Simulation summary

| compound | system | theory | remark | isotropic hyperfine parameter a for ²⁷Al [MHz] | ²⁷Al anisotropic hyperfine constant b (A∥ = a + 2b) [MHz] |
|---|---|---|---|---|---|
| 2H-aluminium nitride | Ag replacing Al, charge +1, spin 3/2, about C3v symmetry, nucleus: Al with 4 N at 1.87 to 1.90 Å, 3.13 Å from the atom with the most spin, mean of 3 alike | PBEsol on HSE06 geometries | the isotropic part lacks core polarization | -3.35 | 0.50 |
| sapphire (aluminum(III) oxide) | complex of Si replacing Al and Ca replacing Al, charge +1, spin 1/2, about C1 symmetry, nucleus: Al with 6 O at 1.80 to 2.18 Å, 2.18 Å from the atom with the most spin | PBEsol on HSE06 geometries | the isotropic part lacks core polarization | -14.2 | 0.07 |